Calculated properties

magnesium aluminate spinel in Fd3̄m, cubic, point defect Wᵢ, growth conditions chosen to minimise the dopant's formation energy, W chemical potential 0 eV referenced to the element by r2SCAN with HSE06 band edges (remark: a lower state may be missing; the guest may have taken a host atom's site; an unsure finite-size correction; not checked against measurements) → formation energy with Fermi level at valence band top (charge +6) -8.47 eV, formation energy with Fermi level at valence band top (charge +5) -7.55 eV
Ge4Se3S in P-1, Cr on Ge's site, an ordered alloy, on the 2i site with 1 S + 2 Se neighbours at a mean 2.53 Å, in the growth that favours it most, with chemical potentials relative to the elements of -1.76 eV for Cr and 0 eV for Ge by r2SCAN+rVV10 with HSE06 band edges (remark: not checked against measurements) → formation energy with Fermi level at valence band top (charge +1) 1.20 eV, formation energy with Fermi level at valence band top (charge 0) 1.44 eV, formation energy with Fermi level at valence band top (charge -1) 2.58 eV, formation energy with Fermi level in mid gap 1.44 eV
MgZnO₂ in Pmc2₁, orthorhombic, point defect Ruᵢ, alloy with ordered site occupancies, growth conditions best suited to forming the defect, μ_Ru − μ_Ru(elemental) = 0 eV by r2SCAN with HSE06 band edges (remark: a lower state may be missing; not checked against measurements) → formation energy with Fermi level at valence band top (charge +1) 3.18 eV, formation energy with Fermi level at valence band top (charge 0) 6.26 eV, formation energy with Fermi level at valence band top (charge -1) 10.64 eV
Zn₄SeS₃ in P4̄3m, cubic, point defect Er_{Zn}, atomically ordered alloy, growth limit most favourable to defect formation, erbium and zinc chemical potentials of -2.94 and 0 eV, respectively, measured from the elements by r2SCAN with HSE06 band edges (remark: the guest's 4f shell is frozen; not checked against measurements) → formation energy with Fermi level at valence band top (charge +1) -0.45 eV, formation energy with Fermi level at valence band top (charge -1) 5.48 eV, formation energy with Fermi level in mid gap 1.07 eV
InAl3As4 in P-43m, Re on In's site, an ordered alloy, in the growth that favours it most, with chemical potentials relative to the elements of 0 eV for Re and -0.62 eV for In by r2SCAN with HSE06 band edges (remark: not checked against measurements) → formation energy with Fermi level at valence band top (charge -3) 9.77 eV, formation energy with Fermi level in mid gap 2.87 eV
InAlP₂ in P4̄m2, tetragonal, point defect Fe_{In}, best-case growth conditions for incorporation, μ_Fe = -0.14 eV and μ_In = 0 eV with the elemental standard states as zero by r2SCAN with HSE06 band edges (remark: the defect may not keep this charge in a larger cell; not checked against measurements) → formation energy with Fermi level at valence band top (charge +1) 1.53 eV
cubic dysprosium oxide, point defect Si_{O}, μ_Si = 0 eV and μ_O = 0 eV, referenced to the elements by r2SCAN with HSE06 band edges (remark: the guest's 4f shell is frozen; not checked against measurements) → formation energy with Fermi level at valence band top (charge +3) -1.72 eV
rhombohedral LaAlO3 in R-3c, B on La's site, in the growth that favours it most, with chemical potentials relative to the elements of -5.25 eV for B and -8.14 eV for La by r2SCAN with HSE06 band edges + a polaron self-interaction correction (remark: a lower state may be missing; not checked against measurements) → formation energy with Fermi level at valence band top (charge +1) 2.61 eV
α-TeO2 in P41212, interstitial Zn, with the pure elements as reservoirs by HSE (remark: a lower state may be missing; not checked against measurements) → formation energy with Fermi level at valence band top (charge -2) 7.04 eV
ZnInGaO₄ (indium gallium zinc oxide) in R3m, rhombohedral, point defect Sr_{Ga}, best-case growth conditions for incorporation, μ_Sr = -5.3 eV and μ_Ga = -3.76 eV with the elemental standard states as zero by r2SCAN with HSE06 band edges (remark: not converged with the cell's size; not checked against measurements) → formation energy with Fermi level at valence band top (charge +1) 3.23 eV
c-boron nitride, point defect Ptᵢ, growth conditions chosen to minimise the dopant's formation energy, Pt chemical potential 0 eV referenced to the element by r2SCAN with HSE06 band edges (remark: a lower state may be missing; an unsure finite-size correction; not checked against measurements) → formation energy with Fermi level at valence band top (charge +2) 14.77 eV
Si₂CN₄ (silicon carbodiimide nitride) in Aea2, orthorhombic, point defect Ga_{C}, μ_Ga = -1.3 eV and μ_C = 0 eV, referenced to the elements by r2SCAN with HSE06 band edges (remark: the host itself is unstable; the chemical potentials are unsure; not converged with the cell's size; not checked against measurements) → formation energy with Fermi level at valence band top (charge -1) 6.78 eV, formation energy with Fermi level at valence band top (charge -2) 11.73 eV, formation energy with Fermi level in mid gap 3.89 eV